optPBE-vdW predicts that a neutral molybdenum monovacancy (V(Mo)) (next to 3 S and 3 Se) in Ti2Mo2S5Se3 (P3m1) (36-atom cell, from the pure elements) (remark: doubtful: it includes the strain energy of another functional's geometry) has a defect formation energy of 5.35 eV.
rVV10 gives a neutral S vacancy (next to 1 Sn and 2 Zr) in Zr2Sn3S3Se7 (Cm) (30-atom cell, from the pure elements) a defect formation energy of 1.86 eV.